Calculated properties

N dangling bond (backed by two Si) with Se in place of the N near the interface of Si3N4 on the polar faces of GaN, 2.5 Å into the amorphous Si3N4 from interface 2, the N face, (000-1), of GaN against Si3N4 | hybrid DFT (HSE06) (remark: one site in one model; this method missed its lab check) | 77Se isotropic hyperfine interaction at the main spin-bearing atom, charge state +1: 228.7 MHz
bare Si(001)-2×1, band of the symmetric C-H stretch of CH3 bonded to Ge (one mode per cell) at the reacting site after the step GeH3CH3(g) → GeH2CH3* + H* (at the two atoms of one dimer (bare Si and bare Si)), 2.4 nm² cell | DFT (PBEsol) (remark: not checked against measurements; the product may have lower forms) | integrated IR absorption intensity per cell, polarised along the surface normal: 0.0 km/mol